First-principles data

HCOOH(ads) on Co(0001)
functional: optB88-vdW//rev-vdW-DF2
remark: the same calculation in rev-vdW-DF2 missed its lab check on binding energies
harmonic Gibbs free energy of adsorption at 10 Pa and 200 °C: 0.50 eV
harmonic Gibbs free energy of adsorption at 10 Pa and 300 °C: 0.74 eV
harmonic Gibbs free energy of adsorption at 10 Pa and 400 °C: 0.98 eV

cubic niobium monoxide (Pm-3m), crystal structure from r2SCAN
functional: r2SCAN + spin-orbit coupling + Boltzmann transport with a constant relaxation time
remark: the same calculation in r2SCAN missed its lab check on Hall coefficients for a constant mean free path; the mean Hall coefficient's sign depends on the scattering that is assumed
weak-field ordinary Hall coefficient at 295 K: 0.170 ×10⁻¹⁰ m³/C

extra Al atom in low-density amorphous SiO2, +1 charge state, Fermi level at the middle of the gap, averaged over supercells using the most stable site in each
functional: PBEsol on r2SCAN geometries
remark: not checked against measurements; the glass is a bond-switching model
heat of solution relative to bulk Al: 1.07 eV
insertion energy relative to an isolated Al atom: -2.74 eV

the gas-phase dissociation Cu(OMe)⁺ → Cu⁺ + OCH3
functional: ωB97M-V//ωB97X-D3(BJ)
remark: not checked against measurements
ΔE_diss(0 K): 1.88 eV